Calculated properties

crystal, system, method, remark, IR intensity per cell with the field normal to the surface [km/mol]
α-cristobalite SiO2(101) with 4.9 single silanols per nm², "band of the rock of CH3 bonded to N (mixed with the bend of OH bonded to Si; antisymmetric N-C stretch of CH3 bonded to N; the 3rd highest in wavenumber of 3 such; one mode per cell) at the reacting site after the step O-H* + Mo(NMe2)4 → O-Mo(NMe2)3* + HNMe2, 1.6 nm² cell", r2SCAN+rVV10, not checked against measurements; the product may have lower forms, 16
bare Si(001)-2×1, "band of the symmetric Ge-H stretch of GeH2 bonded to Ge and Si (one mode per cell) at the reacting site after the step Ge2H6(g) → Ge2H5* + H* (at neighbouring atoms of two dimers in one row (bare Si and bare Si)), cell area 2.4 nm²", r2SCAN+rVV10, not checked against measurements; the product may have lower forms, 25